Calculated properties

At the DFT (PBEsol) level, Ag3Sn4 [C2/m] shows a lowest q = 0 optical phonon frequency ν$_{opt}$ (minus sign if imaginary) of 46.36 cm^-1.